DFT results

Crystal, System, Theory, Remark, Result
the reaction H2* + F* → HF* + H* on Si-terminated tetragonal MoSi2(112), -, harmonic transition-state theory on rev-vdW-DF2, this method missed its lab check on barriers, "log10(k_f/s⁻¹) at 200 °C, per site at unit coverages -8.0; log10(k_f/s⁻¹) at 300 °C, per site at unit coverages -5.0; log10(k_f/s⁻¹) at 400 °C, per site at unit coverages -2.9; log10 of the reverse rate constant in s⁻¹ at 300 °C, per site at unit coverages 6.0"
reaction CH* → C* + H* on Al-terminated γ-TiAl(110), -, harmonic transition-state theory on r²SCAN+rVV10//rev-vdW-DF2, the same calculation in rev-vdW-DF2 missed its lab check on barriers; the slab's lower magnetic state isn't used, "log10(k_1/s⁻¹), forward step, T = 200 °C 1.2; log10(k_1/s⁻¹), forward step, T = 300 °C 3.2; log10(k_1/s⁻¹), forward step, T = 400 °C 4.7; log10 of the reverse rate constant in s⁻¹ at 300 °C, per site at unit coverages 2.6"
the reaction Ta(HI)(NH)I* → Ta(NH)I* + HI* on N-terminated ε-TaN(10-11), -, harmonic transition-state theory on rev-vdW-DF2, this method missed its lab check on barriers, "log10(k_1/s⁻¹), forward step, T = 200 °C 11.1; log10(k_1/s⁻¹), forward step, T = 300 °C 11.4; log10(k_1/s⁻¹), forward step, T = 400 °C 11.6; log10 of the reverse rate constant in s⁻¹ at 300 °C, per site at unit coverages 9.3"
the reaction Mo(N(CH3)2)2* + H* → Mo(N(CH3)2)* + HN(CH3)2* on Mo(111), -, harmonic transition-state theory on rev-vdW-DF2, this method missed its lab check on barriers; a lower minimum lies just before the saddle, "log10(k_f/s⁻¹) at 200 °C, per site at unit coverages -1.2; log10(k_f/s⁻¹) at 300 °C, per site at unit coverages 1.5; log10(k_f/s⁻¹) at 400 °C, per site at unit coverages 3.4"
surface step SiIOH(ads) → SiOH(ads) + I(ads) on CsCl-structured RuSi(110) with mixed Ru/Si termination, -, harmonic transition-state theory on RPBE//rev-vdW-DF2, -, "log10(k_1/s⁻¹), forward step, T = 200 °C 10.9; log10(k_1/s⁻¹), forward step, T = 300 °C 11.2; log10(k_1/s⁻¹), forward step, T = 400 °C 11.4; log10 of the reverse rate constant in s⁻¹ at 300 °C, per site at unit coverages 8.7"
*BCl₂ → *BCl + *Cl over Rh(111), -, harmonic transition-state theory on RPBE//rev-vdW-DF2, -, "log10(k_1/s⁻¹), forward step, T = 200 °C 11.8; log10(k_1/s⁻¹), forward step, T = 300 °C 12.0; log10(k_1/s⁻¹), forward step, T = 400 °C 12.2; log10 of the reverse rate constant in s⁻¹ at 300 °C, per site at unit coverages 4.2"
the reaction AlH(CH3)2* + TaF5* → AlH(CH3)2F* + TaF4* on Al-terminated Al3Ta(110), -, harmonic transition-state theory on RPBE//rev-vdW-DF2, -, "log10(k_f/s⁻¹) at 200 °C, per site at unit coverages 6.5; log10(k_f/s⁻¹) at 300 °C, per site at unit coverages 7.7; log10(k_f/s⁻¹) at 400 °C, per site at unit coverages 8.6; log10 of the reverse rate constant in s⁻¹ at 300 °C, per site at unit coverages -0.1"
the reaction CHC(O)O* → CC(O)O* + H* on Ir(211), -, harmonic transition-state theory on RPBE//rev-vdW-DF2, the saddle has no imaginary mode on a rigid slab; the saddle is mainly another motion than the bond's breaking, "log10(k_1/s⁻¹), forward step, T = 200 °C 7.3; log10(k_1/s⁻¹), forward step, T = 300 °C 8.3; log10(k_1/s⁻¹), forward step, T = 400 °C 9.1; log10 of the reverse rate constant in s⁻¹ at 300 °C, per site at unit coverages 1.5"
scission of HCN* into CH* and N* on the (011) face of IrSi terminated by Si (axes b < a < c), -, harmonic transition-state theory on RPBE//rev-vdW-DF2, a much lower path may exist, "log10(k_1/s⁻¹), forward step, T = 200 °C -12.9; log10(k_1/s⁻¹), forward step, T = 300 °C -8.4; log10(k_1/s⁻¹), forward step, T = 400 °C -5.2; log10 of the reverse rate constant in s⁻¹ at 300 °C, per site at unit coverages 6.1; log10 of the reaction probability per incident gas molecule at 300 °C -19.9"
the reaction AlH3(N(CH3)3)* → AlH2(N(CH3)3)* + H* on Al/Ni-terminated NiAl(110) precovered with 1.2 acac per nm², "1.64 nm² cell, acac: acetylacetonate", harmonic transition-state theory on r²SCAN+rVV10//rev-vdW-DF2, "the same calculation in rev-vdW-DF2 missed its lab check on clean surfaces' barriers; may be too fast, as any rise to the separated fragments isn't counted", "log10(k_1/s⁻¹), forward step, T = 200 °C 13.0; log10(k_1/s⁻¹), forward step, T = 300 °C 13.1; log10(k_1/s⁻¹), forward step, T = 400 °C 13.1; log10 of the reactive sticking coefficient at 300 °C, neglecting site blocking by the layer 0.0"
decomposition of adsorbed CH₃NH to adsorbed CH₃ and adsorbed NH on the Cu(111) surface, -, harmonic transition-state theory on optB88-vdW//rev-vdW-DF2, the same calculation in rev-vdW-DF2 missed its lab check on barriers, "log10(k_1/s⁻¹), forward step, T = 200 °C -4.1; log10(k_1/s⁻¹), forward step, T = 300 °C -1.1; log10(k_1/s⁻¹), forward step, T = 400 °C 1.0; log10 of the reverse rate constant in s⁻¹ at 300 °C, per site at unit coverages 2.7"
H elimination from adsorbed cyclo[C(CHCH₃)CHCHCHCH] to adsorbed cyclo[C(CHCH₃)CCHCHCH] plus adsorbed H on the Si-terminated NiSi₂(111) surface, -, harmonic transition-state theory on r²SCAN+rVV10//rev-vdW-DF2, the same calculation in rev-vdW-DF2 missed its lab check on barriers, "log10(k_1/s⁻¹), forward step, T = 200 °C -2.4; log10(k_1/s⁻¹), forward step, T = 300 °C 0.3; log10(k_1/s⁻¹), forward step, T = 400 °C 2.2; log10 of the reverse rate constant in s⁻¹ at 300 °C, per site at unit coverages 3.3; log10 of the reaction probability per incident gas molecule at 300 °C 0.0"